{"formula": "antipolar orthorhombic (Pbca) HfO2 with Y on 6.25% of the cation sites, Sc on 6.25% of the cation sites and compensating vacancies on 3.12% of the O sites", "case": "stress-free, one quasi-random Hf28Y2Sc2O62 cell", "xc": "DFT-r2SCAN", "remark": "not checked against measurements", "pseudocubic short-axis length [angstrom]": 5.037, "length of the middle pseudocubic axis [angstrom]": 5.106, "long-axis lattice parameter of the pseudocubic cell [angstrom]": 5.233}
{"formula": "HfZrO4", "sg": "Pc", "case": "F on O's site next to a vacancy of O, polar orthorhombic phase, Hf and Zr in alternate (001) planes, charge 0, spin 1/2, on the O site with 2 Hf and 1 Zr at a mean 2.11 Å and the O site with 2 Hf and 2 Zr at a mean 2.19 Å, about C1 symmetry, nucleus: O with 2 Hf at 2.03 to 2.13 Å and 1 Zr at 2.17 Å, 5.0 Å from the atom with the most spin", "xc": "DFT-HSE06", "p-projected spin magnetization within the atom's PAW sphere [electrons]": 0.003}
{"formula": "Ti", "sg": "P63/mmc", "case": "randomly placed interstitial N atoms, 3.1 per 100 lattice sites, atoms at rest, averaged over directions", "xc": "PBEsol + Kubo-Greenwood", "remark": "not checked against measurements; the extrapolation to zero broadening is over 20% unsure; may be somewhat high, as the method gives the perfect crystal a resistivity too", "ρ_res [micro-ohm cm]": 35.7, "ratio of residual resistivity ρ0 to defect content [μΩ cm per % of sites]": 11}
{"formula": "annealed layer of randomly deposited O (4.0 atoms/nm²) on Si-terminated fluorite NiSi₂(111)", "case": "configurational average over 2 samples, terminating layer 0.78 Å above the subsurface (Ni) layer as cut, surface cell of 151 Å²", "xc": "PBEsol + Boltzmann transport", "remark": "the same calculation in r2SCAN missed its lab check on pure metals", "surface diffuseness 1 − p (0 = fully specular)": 0.722, "Δρ·d per surface, thick-film limit [μΩ cm nm]": 20.46}
{"formula": "4H-SiC", "sg": "P63mc", "case": "Cd on Si's site, on the hexagonal site of Si, net spin 3 μB at charge +1 and 2 μB at charge 0", "xc": "DFT-HSE06", "remark": "such barriers missed their lab check, and real ones can be far lower", "classical hole capture barrier at charge 0 from the configuration coordinate diagram [eV]": 0.05, "Marcus barrier for hole capture in charge state 0 [eV]": 0.03}
{"formula": "AlN(0001) surface terminated by NH₂ on three quarters of the top Al and by NH₃ on the remaining quarter", "case": "reaction N-H* + Ru(acac)2(CO)2 → N-Ru(acac)(CO)2* + Hacac (Ru(acac)2(CO)2 = bis(acetylacetonato)dicarbonylruthenium), 1.00 nm² slab cell, gas phase at 10 Pa", "xc": "transition-state theory on ωB97M-V//r2SCAN+rVV10", "remark": "r2SCAN+rVV10 missed its lab check on sticking probabilities; a higher saddle may lie on the way; no saddle was found; the polar slab has an unscreened field", "log10 of the probability of reaction per gas-surface collision at 250 °C": -10.9}
{"formula": "Si–H bond cleavage by aqueous HF in Si(OSiH₃)₂(SiH₃)-H (a cluster model of the native oxide on Si)", "case": "1 M etchant, 3 more waters treated explicitly, associative channel", "xc": "ωB97M-V/C-PCM//B3LYP-D4", "remark": "this method missed its lab check", "ΔG of the reactant complex vs. separated reactants (25 °C) [kJ/mol]": 38.8, "Gibbs free energy of the first transition state (Si-F bond formation and 2 H transfers) relative to the separated reactants at 25 °C [kJ/mol]": 62.6, "G(adduct intermediate) − G(separated reactants) at 25 °C [kJ/mol]": 57.8, "ΔG(TS2, Si–H cleavage + H transfer) vs. separated reactants at 25 °C [kJ/mol]": 85.1, "product-complex free energy at 25 °C, referenced to the free reactants [kJ/mol]": -74.8}
{"formula": "elementary step SiBrI* → SiBr* + I* on the Si-terminated (210) surface of TiSi (cell with b < c < a)", "xc": "r2SCAN+rVV10//rev-vdW-DF2", "remark": "not checked against measurements", "reaction energy with each species adsorbed separately [eV]": 0.13}
{"formula": "the gas-phase dissociative electron attachment e⁻ + Htriaz → (CH3)2CHNNNH + iPr⁻", "case": "parent molecule: 1,3-diisopropyltriazene", "xc": "PBE0-D3(BJ)//ωB97X-D3(BJ)", "remark": "not checked against measurements", "thermodynamic threshold energy at 0 K [eV]": 3.45}
{"formula": "W (110), bare", "case": "reaction HfCp2Me2 → Hf(C5H5)2Me* + Me* (HfCp2Me2 = bis(cyclopentadienyl)dimethylhafnium) at a full inhibitor layer of butanal (bound by butanal → C4H7O* + ½ H2; 4.0 per nm²), 1.48 nm² slab cell, gas phase at 10 Pa", "xc": "transition-state theory on r2SCAN+rVV10", "remark": "not checked against measurements; a product has no bond to the surface, and might desorb; from a constrained structure, not a true saddle; other bonds change too; the inhibitors move aside, over an unknown barrier; the top may be a constrained point on the way into the layer; with estimated vibrations", "log10 of the site-normalized net reaction rate in s⁻¹ at 150 °C, with competing channels neglected": 0.0, "log10 of the site-normalized net reaction rate in s⁻¹ at 250 °C, with competing channels neglected": -0.4, "log10 of the site-normalized net reaction rate in s⁻¹ at 350 °C, with competing channels neglected": -0.6}
{"formula": "amorphous indium gallium zinc oxide with an atomic ratio of In:Ga:Zn = 1:2:1", "case": "metal with a share of the trapped electrons at an O vacancy (charge 0)", "xc": "LAK ΔSCF on r2SCAN geometries", "remark": "not checked against measurements; a learned potential made the glass; some sites include a lasting rearrangement of the glass", "In 3d core-level binding energy shift relative to the In average in the defect-free film (maximum over 11 sites where the atom is In) [eV]": 0.14, "intersite spread in the chemical shift of the In 3d photoelectron binding energy (1σ, restricted to the 11 sites where that atom is In) [eV]": 0.34, "In 3d ⟨ΔEb⟩ over the 7 sites with bonds to 4 O (zero at the mean In binding energy of the film without defects) [eV]": -0.36, "In 3d ⟨ΔEb⟩ over the 3 sites with bonds to 5 O (zero at the mean In binding energy of the film without defects) [eV]": -0.48}
{"formula": "gas-phase ion-pair formation e⁻ + SiH2(OMe2) → SiH2⁻ + Me2O⁺ + e⁻", "xc": "PBE0-D3(BJ)//ωB97X-D3(BJ)", "remark": "not checked against measurements", "thermodynamic threshold energy at 0 K [eV]": 9.22}